DFT results

r²SCAN+rVV10 run on orthorhombic Ca2ZrSe4 (space group Pbam), 300 K finished: lattice thermal conductivity within one 100 nm grain (a) = 1.1 W/(m K), lattice thermal conductivity within one 100 nm grain (b) = 0.76 W/(m K), lattice thermal conductivity within one 100 nm grain (c) = 2.0 W/(m K)
HSE06 + spin-orbit coupling run on muriate of potash, n-type carriers finished: Seebeck coefficient at 900 K (doping 1e+18 per cm³) = -532 μV/K, Seebeck coefficient at 900 K (doping 1e+19 per cm³) = -335 μV/K, Seebeck coefficient at 900 K (doping 1e+20 per cm³) = -154 μV/K
r2SCAN meta-GGA run on rhombohedral NaSr3NbO6 (space group R-3c) finished: rms displacement at 298 K (O, c) = 0.083 Å, rms displacement at 298 K (O, perpendicular to c) = 0.091 Å
r2SCAN meta-GGA run on tetragonal AgCuCdSiS4 (space group I-4) finished: powder d = 7.55 pm/V, largest d with pump and harmonic polarised alike = 10.3 pm/V, Miller ratio = 0.046 pm/V
r²SCAN + spin-orbit coupling run on hexagonal YbGa2 (space group P63/mmc), n-type carriers (remark: The undoped crystal's own electrons and holes change the coefficient by 10 μV/K or more up to 10²¹ per cm³ at 300 K, up to 10²¹ at 600 K and up to 10²¹ at 900 K, and the second set's often at heavier doping and lower temperature too. Those values hang on the overlap, and on giving electrons and holes the same relaxation time. r2SCAN can close a real gap) finished: highest power factor over relaxation time (300 K) = 27 ×10¹⁰ W/(m K² s), highest power factor over relaxation time (600 K) = 66 ×10¹⁰ W/(m K² s), highest power factor over relaxation time (900 K) = 87 ×10¹⁰ W/(m K² s)
r2SCAN meta-GGA run on triclinic Ca3GeSi2O9 (space group P-1) finished: strongest infrared line = 888 cm-1, strongest infrared line's intensity = 1428 km/mol, total infrared intensity = 9759 km/mol, highest polar longitudinal frequency = 1073 cm-1
r2SCAN meta-GGA run on Cs2SO4 (space group Pnma) finished: static dielectric constant = 6.7
r2SCAN meta-GGA run on Ga7BN8 (space group Cm), B 1s core level, reference: ZrB2, in space group 191 finished: binding energy from the valence band top = 189.68 eV, binding energy shift = 1.78 eV, initial state part of the shift = 0.45 eV, screening part of the shift = 1.33 eV
r2SCAN meta-GGA run on tetragonal CaTaIr2Al (space group I-4m2) finished: plasma energy = 3.7 eV, root mean square Fermi speed = 0.37 ×10⁶ m/s, states of both spins at Fermi level = 0.75 per eV per atom, electron phonon coupling lambda = 0.50, transport electron phonon coupling = 0.54, phonon energy below which half of the transport coupling lies = 12 meV
r²SCAN + spin-orbit coupling run on hexagonal Ba3Te2O9 (space group P63/mmc), p-type carriers finished: Seebeck coefficient at 900 K (doping 1e+18 per cm³) = 808 μV/K, Seebeck coefficient at 900 K (doping 1e+19 per cm³) = 609 μV/K, Seebeck coefficient at 900 K (doping 1e+20 per cm³) = 411 μV/K, Seebeck coefficient at 900 K (doping 1e+21 per cm³) = 218 μV/K
r2SCAN meta-GGA run on trigonal zinc monosulfide (space group P3m1) finished: largest shear thickness coupling k2 = 0.4 %, largest clamped film e31f = 0.16 C/m², largest harvesting figure = 0.32 GPa
r²SCAN+U run on monoclinic CsVF4 (space group P2/c) (remark: without LO-TO splitting) finished: highest zone-center phonon frequency = 603 cm⁻¹
r²SCAN+U run on rhombohedral YBi2NiO6 (space group R3) (remark: without LO-TO splitting) finished: highest zone-center phonon frequency = 562 cm⁻¹
r2SCAN meta-GGA run on orthorhombic ZrRhP (space group Pnma) finished: thermal pressure at 300 K (a) = 5.2 MPa/K, thermal pressure at 300 K (b) = 5.2 MPa/K, thermal pressure at 300 K (c) = 5.6 MPa/K
r2SCAN meta-GGA run on monoclinic niobium(IV) telluride, Nb 3d photoelectron line, reference: niobium, in space group 229 finished: binding energy from the Fermi level = 203.32 eV, binding energy shift = 1.02 eV, initial state part of the shift = 1.18 eV, screening part of the shift = -0.16 eV
HSE06 + spin-orbit coupling run on trigonal GeAs4Se7 (space group P-3m1), n-type carriers finished: Seebeck coefficient at 600 K (doping 1e+18 per cm³) = -407 μV/K, Seebeck coefficient at 600 K (doping 1e+19 per cm³) = -224 μV/K, Seebeck coefficient at 600 K (doping 1e+20 per cm³) = -110 μV/K, Seebeck coefficient at 600 K (doping 1e+21 per cm³) = -101 μV/K